First-principles data

r2SCAN meta-GGA gives orthorhombic LaCuGe<sub>2</sub> (Cmcm) an E<sub>form</sub> of -0.68 eV atom⁻¹.
AMSET without the carriers' screening of phonons (r2SCAN's bands fitted to HSE06's, with spin-orbit coupling) predicts that monoclinic CdSbP (C2) has a S (AMSET, p = 10¹⁹ cm⁻³, T = 600 K) of 326 μV/K and an intrinsic hole–polar-phonon scattering rate at 600 K of 46.6 per ps.
Boltzmann equation in the hybrid HSE06 predicts that monoclinic MnSiO<sub>3</sub> (C2/c) (remark: without scattering by spins) has a HSE06 anisotropy ratio (max/min) of the lattice thermal conductivity at 300 K of 2.9, a smallest eigenvalue of the HSE06 κ<sub>l</sub> tensor at 300 K of 1.69 W m⁻¹ K⁻¹ and an orientationally averaged κ<sub>ph</sub> at T = 300 K from the BTE with HSE06 force constants of 2.79 W m⁻¹ K⁻¹.
r2SCAN+rVV10 predicts that monoclinic Y<sub>3</sub>S<sub>4</sub> (C2/m) has an energy width ΔE of the transparent range above the lowest plasmon resonance of 1.59 eV, an energy width of the hyperbolic regime of 0.01 eV, a metric chroma (C*) of 12, a L* value of 39, an a* (CIE 1976 L*a*b*) of -2 and a yellowness (b*) of -12.